Within HSE06 hybrid DFT, WMoO6 (tungsten molybdenum oxide) (space group #99) (remark: doubtful: it includes the strain energy of another functional's geometry) is found to have an energy per atom referenced to the P4/nmm-ordered phase with 100% unlike pairs of -2.257 meV/atom.